DFT results

Calculations on TiNbGaC in P-3m1, #164 with r2SCAN+rVV10 yield a N(E) within ~0.2 eV of EF of 0.317 states/eV per atom.

With HSE06+D3(BJ), we obtain for InAsS3 in C2/m, #12 an effective mass of electrons of 0.64 m_e.

With PET-OMat-S (machine-learned potential), we obtain for TiRuFeGe in F-43m, #216 (under uniaxial strain of -1.5% in the [001] direction) a mean atomic volume of 13.1 A^3/atom.

With PET-MAD-S 1.6+D3(BJ) (machine-learned potential), we obtain for Cd5ZnSe3Te3 in P3m1, #156 (remark: without LO-TO splitting) a highest optical phonon frequency at Γ of 221 cm^-1.

With r²SCAN, we obtain for TiRhCuGa in F-43m (on the lattice of TiRhCuSn) (remark: without LO-TO splitting) a highest optical phonon frequency at Γ of 194 cm^-1.

Calculations on AuMgCuZn in F-43m, #216 with GGA-PBEsol yield a formation energy per atom of -0.23 eV per atom.

With HSE, we obtain for ordered Sn0.125Si0.875 in I-42m, #121 (under biaxial strain of -1% in the (001) plane) a calculated Eg of 0.91 eV.

With AM05, we obtain for RbAgO2 in C2/c, #15 a calculated minimum direct energy gap of 1.484 eV.